Calculated properties

cubic TiOsFeAl in F-43m, #216, +3.6% biaxial strain in the (001) plane / HSE12s / magnetic moment per atom: 0.75 μ_B/atom